Crystal & Symmetry & System & Method & Cell volume per atom [Å3/atom] \\
\hline
Ba₂Zr₂Ti₃O₁₂ & R-3 & +1.5% uniaxial strain along [11-20] & SevenNet-l3i5+D3(BJ) (machine-learned potential) & 12.9 \\
ordered Ge₀.₇₅Si₀.₂₅O₂ & C2/m & - & PBEsol+D3 & 9.1 \\